| Compound | Space group | System | Functional | Remark | Result |
|---|---|---|---|---|---|
| the reaction CHCCHCCH* → CHCCH* + CHC* on Mo(321) | - | - | harmonic transition-state theory on r²SCAN+rVV10//rev-vdW-DF2 | the same calculation in rev-vdW-DF2 missed its lab check on barriers | log10 of the forward rate constant in s⁻¹ (200 °C) 4.8; log10 of the forward rate constant in s⁻¹ (300 °C) 6.4; log10 of the forward rate constant in s⁻¹ (400 °C) 7.4; log10 of the backward rate constant in s⁻¹ (300 °C, per site at unit coverages) -0.9 |
| cyclo[C(CH$_{3}$)CH$_{2}$CH$_{2}$CH$_{2}$CH]* → cyclo[C(CH$_{3}$)CH$_{2}$CH$_{2}$CHCH]* + H* on Ir(111) | - | - | optB88-vdW//rev-vdW-DF2 | not checked against measurements | reaction energy (each species adsorbed separately) -0.24 eV |
| intermetallic RuAl | Pm-3m | interstitial F (F$_{i}$) diffusion, at the highest-energy saddle point for 3D diffusion, F coordinated by 3 Al and 2 Ru | r2SCAN meta-GGA | - | Bader charge of F -0.97 e; Bader volume of F 8.7 Å³ |
| hydrolysis of the Ge–Ge bond in the SiGe cluster model Ge(SiH$_{3}$)$_{2}$(OH)-GeH$_{3}$ in aqueous solution | - | pure water, 3 explicit water molecules added, via the associative pathway | ωB97M-V/SMD//B3LYP-D4 | this method missed its lab check | electronic energy of the third intermediate relative to the separated reactants (with the bond broken and a new group on the center) 95.3 kJ/mol; electronic energy of the fourth transition state relative to the separated reactants (H transfer) 103.7 kJ/mol; electronic energy of the product complex relative to the separated reactants -19.0 kJ/mol |
| clean (110) surface of tungsten | - | tricarbonyl(trimethylenemethane)ruthenium adsorbed on a full inhibitor layer of acetylacetone (enol) (bound by Hacac → C5H7O2* + ½ H2; 2.7 per nm²), less one molecule per cell,, lateral cell area 1.48 nm², under 10 Pa of gas | transition-state theory on r²SCAN+rVV10 | not checked against measurements; with estimated vibrations | log10 of the equilibrium fractional coverage by the intact molecule, ignoring reactions (250 °C) 0.0 |
| Al + Ga system (two neutral atoms in free space) | - | state: lowest found, energy reference: free atoms | scalar-relativistic LDA | not checked against measurements | interaction energy (0.2 Å apart) 7689.0 eV; interaction energy (0.25 Å apart) 4842.0 eV; interaction energy (0.3 Å apart) 3164.4 eV; interaction energy (0.35 Å apart) 2140.0 eV; interaction energy (0.4 Å apart) 1488.9 eV; interaction energy (0.45 Å apart) 1067.8 eV |
| Fe + Br system (two neutral atoms in free space) | - | state: lowest found, energy reference: free atoms | scalar-relativistic CCSD(T) | not checked against measurements | interaction energy (1.5 Å apart) 8.785 eV; interaction energy (1.6 Å apart) 4.322 eV |
| the gas-phase reaction MoOF4 + SiH3OH → MoO(OSiH3)F3 + HF | - | second reactant: a molecular model of a lone silanol, in its smallest model; surface modeled: silica | transition-state theory with Eckart tunneling on PW6B95-D3(BJ)//ωB97X-D3(BJ) | not checked against measurements | log10 of the rate constant in cm³ molecule⁻¹ s⁻¹ (100 °C, high-pressure limit) -16.7; log10 of the rate constant in cm³ molecule⁻¹ s⁻¹ (200 °C, high-pressure limit) -16.2; log10 of the rate constant in cm³ molecule⁻¹ s⁻¹ (300 °C, high-pressure limit) -15.9; log10 of the rate constant in cm³ molecule⁻¹ s⁻¹ (400 °C, high-pressure limit) -15.6 |
| MgO (magnesium oxide) | - | Li$_{Mg}$, defect charge of -1 | r2SCAN meta-GGA | - | displacement of Li from the lattice site 0.00 Å |
| clean (0001) surface of ruthenium | - | reaction Ru(chd)(CO)3 → C9H7O3Ru* + H* (by C-H scission; Ru(chd)(CO)3 = tricarbonyl(1,3-cyclohexadiene)ruthenium) at a full inhibitor layer of trimethoxy(propyl)silane (bound by Si(nPr)(OMe)3 → SiC6H15O3* + ½ H2; 1.9 per nm²), cell footprint 1.57 nm² | optB88-vdW//r²SCAN+rVV10 | not checked against measurements; an unconfirmed saddle; the inhibitors move aside, over an unknown barrier | transition-state energy (relative to the separated reactants) 0.89 eV; activation barrier (from the adsorbed state) 1.72 eV; shift of the transition-state energy by the inhibitor (inhibited less uninhibited surface, each at its best site) 3.02 eV |
| reaction SiF* → F* + Si* on Si-terminated MnP-type RhSi(011) (axes b < a < c) | - | - | harmonic transition-state theory on optB88-vdW//rev-vdW-DF2 | the same calculation in rev-vdW-DF2 missed its lab check on barriers | log10 of the forward rate constant in s⁻¹ (200 °C) 6.7; log10 of the forward rate constant in s⁻¹ (300 °C) 7.7; log10 of the forward rate constant in s⁻¹ (400 °C) 8.5; log10 of the backward rate constant in s⁻¹ (300 °C, per site at unit coverages) 4.7 |
| gas-phase dissociative electron attachment e⁻ + HiPr-amd → CH3CHNC(CH3)NHCH(CH3)2 + CH3⁻ | - | parent molecule: N,N'-diisopropylacetamidine | ωB97M-V//ωB97X-D3(BJ) | not checked against measurements | thermochemical threshold energy at 0 K 3.13 eV |
| SiO$_{2}$(101) (α-cristobalite, single SiOH: 4.9 nm⁻²) | - | C atom (in C6H15HfO3; bonded to 2 H, O and C; one of 3 alike) of the adsorbed product of the step O-H* + Hf(OEt)4 → O-Hf(OEt)3* + EtOH, areal coverage of 0.61 per square nanometer | r²SCAN ΔSCF on r²SCAN+rVV10 geometries | not checked against measurements; the product may have lower forms | core-level C 1s binding-energy shift (relative to C bonded to 2 H, O and C in gaseous Hf(OEt)4) -0.08 eV; initial-state part of the C 1s shift (relative to C bonded to 2 H, O and C in gaseous Hf(OEt)4) 0.46 eV; final-state (screening) part of the C 1s shift (relative to C bonded to 2 H, O and C in gaseous Hf(OEt)4) -0.54 eV |
| gas-phase bond fission of AlH$_{3}$(OH$_{2}$) yielding AlH$_{2}$(OH$_{2}$) + H | - | - | CCSD(T)//ωB97X-D3(BJ) | not checked against measurements | bond dissociation energy at 0 K 3.73 eV |
| CO adlayer/β-Mo$_{2}$N(001) (Mo/N-terminated) | - | 1.08 nm² of surface per periodic cell | RPBE//rev-vdW-DF2 | not checked against measurements; a forced packing, past saturation | mean adsorption energy per adsorbate (negative if bound) (15.7 per nm²) -0.23 eV |
| beta-N$_{4}$Si$_{3}$ | - | P$_{Si}$-V$_{N}$ pair, charge state +1, total spin 1/2, N site with CN = 3 (avg. N–Si 1.74 Å), point group ≈ C1 | PBEsol on HSE06 geometries | this charge is never the stable one | net spin on all the N atoms 0.37 electrons; net spin on all the P atoms 0.26 electrons; net spin on all the Si atoms 0.37 electrons |
| GaN (gallium nitride) | - | Sn$_{Ga}$, at the chemical-potential limit giving the lowest formation energy, Δμ(Sn) = 0 eV, Δμ(Ga) = -0.27 eV (elemental references) | r²SCAN with HSE06 band edges + a hydrogenic model with r²SCAN's band mass | not checked against measurements | formation energy with Fermi level at valence band top (charge 0) 2.84 eV |
| a shorted capacitor of wurtzite Al0.67Sc0.33N (0001) between Ta(111) electrodes | - | 8 cation planes thick, ordered alloy with zigzag chains of the rarer cation, bcc Ta strained to fit the film, single domain, at the interface that the polarization points toward | r²SCAN+rVV10 | not checked against measurements; the electrode is strained by up to 5.3%; an electrode reconstructed; an interface reacted | areal density of contacts from the film's N to the electrode's Ta 8.4 per nm²; shortest length of contacts from the film's N to the electrode's Ta 2.10 Å; mean length of contacts from the film's N to the electrode's Ta 2.25 Å; areal density of contacts from the film's Al to the electrode's Ta 20.5 per nm²; shortest length of contacts from the film's Al to the electrode's Ta 2.64 Å; mean length of contacts from the film's Al to the electrode's Ta 3.01 Å |
| Ti$_{5}$Si$_{3}$ (titanium silicide) | P6$_{3}$/mcm | vacancy-mediated migration of Cu, occupying the Ti lattice site, associated with a missing Ti atom | optB86b-vdW on r²SCAN geometries | not checked against measurements | solute-vacancy binding energy (positive if they attract) 0.11 eV |
| gas-phase bond cleavage in AsO(OH)$_{2}$⁻ yielding As(OH)$_{2}$ + O⁻ | - | - | ωB97M-V//ωB97X-D3(BJ) | not checked against measurements | dissociation energy at 0 K 5.41 eV |
| non-crystalline In–Ga–Zn oxide with [In]:[Ga]:[Zn] = 3:1:2 | - | In atom (neighbours O at 2.12, 2.16, 2.17, 2.22, 2.24 and 2.27 Å; nearest metal Zn at 3.23 Å; 4.0 Å from the defect) at interstitial H (charge 0; as H on metal; nearest metals Zn at 1.9 Å, In at 2.0 Å, Ga at 2.6 Å, In at 2.9 Å and Zn at 3.0 Å) | r2SCAN meta-GGA | a learned potential made the glass; the structure isn't a minimum in HSE06; this form is never the stable one in HSE06 | net s spin on the atom (in its PAW sphere) -0.002 electrons; net p spin on the atom (in its PAW sphere) -0.001 electrons; net d spin on the atom (in its PAW sphere) 0.000 electrons |
| amorphous HfO2 with 6.7 OH per nm² | - | reaction Hf(NMe2)4 → HfC8H24N4(H)* (in which the surface's O-H bond parts, with what it took from the surface in brackets; Hf(NMe2)4 = tetrakis(dimethylamido)hafnium) at a full inhibitor layer of pivalic acid (bound by tBuCOOH + OH* → C5H9O2* + H2O; 3.3 per nm²), 1.19 nm² cell | r²SCAN+rVV10 | not checked against measurements; a product has no bond to the surface, and might desorb; one patch of a glass that a learned potential made | reaction energy (from the separated reactants to the adsorbed products) 0.48 eV |
| ZnTe (zinc telluride) | - | Cd$_{Zn}$, neutral charge state, defect density 1×10²⁰ cm⁻³ | PBEsol (partly with r²SCAN force constants) + T-matrix and Boltzmann transport | the same calculation in r2SCAN missed its lab check; a lower structure may have been missed; this charge state may not be the stable one | lattice thermal conductivity at 300 K (free paths limited by boundaries to 20 nm) 2.58 W/(m K); lattice thermal conductivity at 300 K (free paths limited by boundaries to 100 nm) 5.22 W/(m K); lattice thermal conductivity at 300 K (free paths limited by boundaries to 1000 nm) 10.5 W/(m K) |
| clean Si(100)-p(2×2) with buckled dimers | - | N atom (bonded to O and Co, and to Si of the surface) of intact adsorbed Co(CO)3(NO), areal coverage of 0.85 per square nanometer | PBEsol ΔSCF on r²SCAN+rVV10 geometries | not checked against measurements; less sure, as electrons probably drifted into a level that the hole pulls down | core-level N 1s binding-energy shift (relative to N bonded to O and Co in gaseous Co(CO)3(NO)) -5.43 eV |
| Σ11 (113)[1-10] symmetric tilt grain boundary of CaF2-structured CoSi$_{2}$ with substitutional C on Si sites | - | solute coverage 1.07 atoms/nm² | r²SCAN + Landauer transport | this method missed its lab check on pure metals' clean boundaries | specific resistance added to the clean boundary's 0.080 fΩ m²; specific resistance 2.04 fΩ m²; mean electron reflection probability 62.1 %; Landauer conductance per area 0.3037 ×10¹⁵ S/m² |
| disordered RuO2 layer on Ru(0001), with 3.8 OH per nm² (a model of ruthenium's native oxide) | - | reaction [C4H9S]* + Ru(tmm)(CO)3 → [C4H9S]Ru(tmm)(CO)2* + CO (Ru(tmm)(CO)3 = tricarbonyl(trimethylenemethane)ruthenium) at a full inhibitor layer of butanethiol (bound by BuSH + OH* → C4H9S* + H2O; 3.8 per nm²), less one molecule per cell,, 1.57 nm² cell, gas at 10 Pa | transition-state theory on optB88-vdW//r²SCAN+rVV10 | not checked against measurements; an unconfirmed saddle; its electronic state is in doubt; one patch of a glass that a learned potential made; the reference layer relaxed to a lower form; with estimated vibrations | Arrhenius activation energy of the reaction from the adsorbed state (250 °C) 1.86 eV; log10 of the rate constant of the reaction from the adsorbed state in s⁻¹ (250 °C) -5.5; log10 of the reverse rate constant in s⁻¹ (250 °C) 5.4; log10 of the reaction probability per collision (250 °C) -17.1 |
| amorphous InGaZnO4 with 6.9 OH per nm² | - | reaction O-H* + O-SiMe2(NMe2)* → (O)2SiMe2* + HNMe2 (later ligand exchange; following O-H* + SiMe2(NMe2)2 → O-SiMe2(NMe2)* + HNMe2; the grafted Si is bonded to one O of the surface), 1.16 nm² cell | RPBE//r²SCAN+rVV10 | not checked against measurements; may be largely strain; one patch of a glass that a learned potential made; other bonds change too | reaction energy (to the separated products) 0.29 eV; reaction energy (to the adsorbed products, before desorption) 1.14 eV; desorption energy of the gaseous product -0.85 eV |
| layered hexagonal polymorph of Al$_{0.75}$Sc$_{0.25}$N (kept unbuckled) containing 8.33% zinc in its cation sublattice and 8.33% oxygen in its anion sublattice | - | relaxed lattice parameters and positions (zero stress), one Al$_{32}$Sc$_{12}$Zn$_{4}$N$_{44}$O$_{4}$ SQS, no configurational averaging | r²SCAN+rVV10 | - | volume per cation site 21.45 Å³; c/a ratio 1.262 |
| a free-standing (112) film of 8 cation layers cut from tetragonal (P42/nmc) Hf0.5Zr0.5O2 | - | indexed on a 3.6 × 3.6 × 5.2 Å cell, Hf and Zr in alternate planes, with 2 × (O replaced by 2 F) on each face per 37 Å² cell | r²SCAN+rVV10 | not checked against measurements | change from the bulk in the spacing between cation layers 1 and 2 (counted from the surface, mean of both faces) -5.2 %; change from the bulk in the spacing between cation layers 2 and 3 (counted from the surface, mean of both faces) 5.9 %; change from the bulk in the spacing between cation layers 3 and 4 (counted from the surface, mean of both faces) -0.9 %; change from the bulk in the spacing between cation layers 4 and 5 (counted from the surface, mean of both faces) 2.8 % |
| single Zr adatom on L12-Al$_{3}$Zr(100) with mixed Al/Zr termination | - | lowest-energy termination, no surface reconstruction | PBEsol + transition-state theory with an assumed prefactor | the same calculation in r2SCAN missed its lab check on pure metals' adatoms; no saddle was resolved above the path's highest minimum; the saddle point is unconfirmed; uses lower magnetic states in which it wasn't relaxed | log10 of the defect's own diffusion coefficient in cm²/s at 300 °C -9.4; log10 of the surface mass-transport diffusivity δD in cm³/s at 100 °C (stoichiometric crystal) -57.1; log10 of the surface mass-transport diffusivity δD in cm³/s at 300 °C (stoichiometric crystal) -40.5; log10 of the surface mass-transport diffusivity δD in cm³/s at 400 °C (stoichiometric crystal) -35.9 |
| non-crystalline In–Ga–Zn oxide with [In]:[Ga]:[Zn] = 2:1:1 | - | Ga atom (bonded to 4 O; 2.57 Å from the defect) at an O vacancy (charge +2; the missing O was bonded to 1 In and 2 Ga; nearest metals In at 2.1 Å, Ga at 2.6 Å, Ga at 2.7 Å, Zn at 3.2 Å and In at 3.3 Å) | r2SCAN meta-GGA | not checked against measurements; a learned potential made the glass; without the cell's charged background, about 0.2 eV higher per unit of positive charge; with the core hole its sign may differ | initial-state Ga 1s binding-energy shift (relative to its element's mean in the defect-free film) 0.25 eV; initial-state Ga 1s binding-energy shift (relative to the same atom without the defect) 0.04 eV |
| (01-12) InF$_{3}$ surface | - | reaction In(NMe2)2* + F* → In vacancy + InF(NMe2)2(g) at a top In atom (originally bonded to 6 F), simulation cell with a 1.17 nm² cross-section parallel to the surface | ωB97M-V//r²SCAN+rVV10 | not checked against measurements | desorption energy of the etch product 4.80 eV |